Calculated properties

Within PBE, Pb2SeTe in Pm (remark: doubtful) is found to have a hole effective mass mh* harmonically averaged over directions of 0.149 m0.
Within r2SCAN, ZrCdCu2Se4 in I-42m is found to have a hole effective mass mh* harmonically averaged over directions of 1.233 m0, an arithmetic mean of the Voigt and Reuss shear moduli of 13.85 GPa, a VRH Young's modulus of 38.68 GPa, an elastic constant C11 of 74.21 GPa and an elastic constant C12 of 58.02 GPa.
Zr2HfSiO8 in I-4 (at p = 20 GPa) was studied in WC, where its hole effective mass mh* harmonically averaged over directions equals 1.895 m0.
In3ScAl2N6 in P31m was studied in LAK, where its hole effective mass mh* harmonically averaged over directions equals 0.660 m0.
MgZnSi2O6 in R3 was studied in r2SCAN, where its hole effective mass mh* harmonically averaged over directions equals 2.204 m0, its arithmetic mean of the Voigt and Reuss shear moduli equals 110.0 GPa, its VRH Young's modulus equals 281.2 GPa, its elastic constant C11 equals 460.5 GPa and its elastic constant C12 equals 160.2 GPa.
Within PBE, Ti2HfBa3O9 in Pmm2 ((100) in-plane biaxial strain of -1.2%) (remark: doubtful) is found to have a hole effective mass mh* harmonically averaged over directions of 1.303 m0.
Li5SbO5 in C2/m was studied in PBEsol (remark: doubtful), where its hole effective mass mh* harmonically averaged over directions equals 1.398 m0.
Within r2SCAN, YLa3O6 in Pm (remark: doubtful) is found to have a hole effective mass mh* harmonically averaged over directions of 2.184 m0.
Zn2CdMgTe4 in Pm was studied in PBEsol, where its hole effective mass mh* harmonically averaged over directions equals 0.254 m0.
GaInS2 in R3m ((0001) in-plane biaxial strain of +2%) was studied in PBE+D3(BJ), where its hole effective mass mh* harmonically averaged over directions equals 0.253 m0, its total energy per atom referenced to zero strain equals 5.802 meV atom⁻¹ and its mean biaxial stress (tension positive) equals 1.985 GPa.
Within optB88-vdW, antimony telluroiodide in P21/c (remark: doubtful) is found to have a hole effective mass mh* harmonically averaged over directions of 0.584 m0.
ZrSi2O6 in C222 (at p = 4 GPa) was studied in BLYP (remark: doubtful), where its hole effective mass mh* harmonically averaged over directions equals 1.843 m0.
AlGa3O6 in R3 was studied in PBE (remark: doubtful), where its hole effective mass mh* harmonically averaged over directions equals 1.504 m0.
B3NP2 in P3m1 (+0.75% uniaxial strain parallel to [11-20]) was studied in PBEsol, where its hole effective mass mh* harmonically averaged over directions equals 0.354 m0.
Within r2SCAN, ilmenite-type NiMnO3 (+3% uniaxial strain parallel to [1-100]) (remark: not the ground state; doubtful) is found to have a hole effective mass mh* harmonically averaged over directions of 1.812 m0.
Within PBEsol, HfZr3O8 in P-4m2 (in the Zr3TiO8 lattice) (remark: doubtful) is found to have a hole effective mass mh* harmonically averaged over directions of 1.138 m0.